Calculated properties

## the third transition state in the aqueous cleavage of the Hf-O bond of Hf(OH)2F-OHf(OH)3 (a cluster model of HfO2) by H2O2 (keeping its O-O bond), 3 further explicit waters, etchant at 1 mol/L, a path on which the metal first binds the new group; at this point: 2 H transfers
ωB97M-V/SMD//B3LYP-D4 results
WBI(Hf–O_leaving): 0.31
net atomic charge of the hafnium centre from intrinsic atomic orbitals: 1.81 e
net atomic charge of the leaving O from IAO population analysis: -0.76 e

## first TS of Hf-O cleavage (HfO2 cluster model Hf(OH)3-OHf(OH)3, etching species Cl⁻, aqueous), 3 further explicit waters, etchant at 1 mol/L, a path on which the metal first binds the new group; at this point: Hf-Cl forms
ωB97M-V/SMD//B3LYP-D4 results
WBI(Hf–O_leaving): 0.44
net atomic charge of the hafnium centre from intrinsic atomic orbitals: 1.74 e
net atomic charge of the leaving O from IAO population analysis: -0.83 e
Wiberg bond order of the Hf–Cl bond being formed: 0.16

## transition state in the aqueous cleavage of the Hf-O bond of Hf(OH)3-OHf(OH)3 (a cluster model of HfO2) by water, 3 further explicit waters, in pure water, hydrolysis; at this point: Hf-O breaks
ωB97M-V/SMD//B3LYP-D4 results
WBI(Hf–O_leaving): 0.08
net atomic charge of the hafnium centre from intrinsic atomic orbitals: 1.74 e
net atomic charge of the leaving O from IAO population analysis: -0.86 e

## transition state in the aqueous cleavage of the Hf-O bond of Hf(OH)3-OY(OH)2(H2O) (a cluster model of doped or mixed HfO2) by acid hydrolysis with H3O⁺, 3 further explicit waters, etchant at 1 mol/L, hydrolysis; at this point: Hf-O breaks and H transfer
ωB97M-V/SMD//B3LYP-D4 results
WBI(Hf–O_leaving): 0.08
net atomic charge of the hafnium centre from intrinsic atomic orbitals: 1.79 e
net atomic charge of the leaving O from IAO population analysis: -0.84 e

## second transition state in the aqueous cleavage of the Hf-O bond of Hf(OH)3-OZr(OH)3 (a cluster model of doped or mixed HfO2) by HF2⁻, 3 further explicit waters, etchant at 1 mol/L, a path on which the metal first binds the new group; at this point: Hf-F forms and H transfer
ωB97M-V/SMD//B3LYP-D4 results
WBI(Hf–O_leaving): 0.87
net atomic charge of the hafnium centre from intrinsic atomic orbitals: 1.79 e
net atomic charge of the leaving O from IAO population analysis: -0.85 e
Wiberg bond order of the Hf–F bond being formed: 0.05

## third transition state in the aqueous cleavage of the Hf-O bond of Hf(OH)3-OZr(OH)3 (a cluster model of doped or mixed HfO2) by H3PO4, 3 further explicit waters, etchant at 1 mol/L, a path on which the metal first binds the new group; at this point: Hf-O forms
ωB97M-V/SMD//B3LYP-D4 results
WBI(Hf–O_leaving): 0.50
net atomic charge of the hafnium centre from intrinsic atomic orbitals: 1.76 e
net atomic charge of the leaving O from IAO population analysis: -0.82 e
Wiberg bond order of the Hf–O bond being formed: 0.09

## first intermediate in the aqueous cleavage of the Hf-O bond of Hf(OH)3-OZr(OH)3 (a cluster model of doped or mixed HfO2) by F⁻, 3 further explicit waters, etchant at 1 mol/L, a path on which the metal first binds the new group; at this point: with the bond whole and a new group other than water on the metal
ωB97M-V/SMD//B3LYP-D4 results
WBI(Hf–O_leaving): 0.73
net atomic charge of the hafnium centre from intrinsic atomic orbitals: 1.70 e
net atomic charge of the leaving O from IAO population analysis: -0.86 e
Wiberg bond index (WBI) for the new Hf-F bond: 0.58